With r2SCAN+rVV10, we obtain for adsorbed SiH2 on the hydroxylated (-111) surface of monoclinic HfO2, with 2.3 terminal and 2.3 bridging OH groups per nm² (not dissociated, surface concentration 0.76E14 cm-2) a shortest interfacial Si-Hf bond, adsorbate Si to substrate Hf of 2.79 Å, a shortest interfacial Si-O bond, adsorbate Si to substrate O of 1.81 Å and a largest Δd(Si-H) on adsorption of -0.024 Å.